First-principles data

crystal; case; functional; remark; monolayer thickness (top atom of the uncoated surface to top atom of the molecules, excluding H) [Å]
unmodified tantalum (110); ordered monolayer of the alcohol C10H5F17O (R-OH → RO* + ½ H2, R = 1H,1H,2H,2H-perfluorodecyl), 3.72 molecules/nm², 2 per cell; rev-vdW-DF2; this kind of calculation missed its lab check; 14.3